Calculated properties

Crystal & System & Theory & Remark & Result \\
\hline
freestanding ($\bar{1}$11)-oriented monoclinic HfO$_2$ (P21/c) thin film with a thickness of 3 cation layers & 44 Å² surface cell, 4 H$_2$O added to each of the top and bottom faces & one-shot HSE06 on r2SCAN+rVV10 orbitals and geometries & this method missed its lab check; some molecules are loosely bound and turn easily; sensitive to the arrangement of H; the k-mesh can miss a band edge & ionisation energy from the bulk band edge (mean of both faces) 6.22 eV \\
α-cristobalite SiO$_2$(101) with single silanols (one OH per surface Si) at 4.9 per nm² & reaction O-Cu(hfac)* + H2 → O-CuH* + Hhfac (co-reactant's ligand exchange; following O-H* + Cu(hfac)2 → O-Cu(hfac)* + Hhfac; the grafted Cu is bonded to one O of the surface), periodic surface cell, 1.63 nm² & transition-state theory on r2SCAN+rVV10 & this method missed its lab check on barriers; the products lie above the transition state & log k (base 10, s⁻¹) referenced to the adsorbed state, T = 300 °C 1.7 \\
lone chromium adatom on monolayer WS$_2$ & - & HSE06+D3(BJ)//r2SCAN+rVV10 & the same calculation in r2SCAN+rVV10 missed its lab check on metal adatoms & adatom adsorption energy, E$_{ads}$ = E(slab+atom) − E(slab) − E(atom) -1.033 eV \\
SiO$_2$ on InGaZnO$_4$ (both amorphous) & Ga atom (bonded to 4 O at 1.80 to 2.03 Å; 2.8 Å from the defect's centre; 3.5 Å into the amorphous InGaZnO4 from the interface) at an O vacancy with 2 N in place of 2 O beside it (charge +5; spin moment 1 μB; 1.4 Å into the amorphous InGaZnO4 from the interface) in a stack & HSE06 ΔSCF & atoms' shifts narrowly missed their lab check; one small model of the interface; the mean of any spin-split line; includes a wider rearrangement of the stack; an unsure alignment; atoms move off their sites; the defect has rebonded away from its first site & E$_B$(Ga 2p, with defect) − E$_B$(Ga 2p, same atom without defect) 1.50 eV \\